Computed values

Q: What does r2SCAN give for Cl at the Σ17 (530)[001] symmetric tilt grain boundary in bcc Mo (substituting on the most compressed Mo site, one solute atom per 0.87 nm²) (remark: this method missed its lab check)?
A: The solute segregation energy, referenced to a substitutional site in bulk Mo (negative values favour segregation) is -1.61 eV.